| Crystal | Case | Functional | Remark | Work of separation (at the weakest cut) [J/m²] |
|---|---|---|---|---|
| metal-to-metal interface of bcc Mo(001) with an interfacial O dose of 6.7 × 10¹⁴ at/cm² | listed in order from bottom to top, close-packed rows aligned in plane | RPBE | the same calculation in r2SCAN missed its lab check; an idealized interface | 3.27 |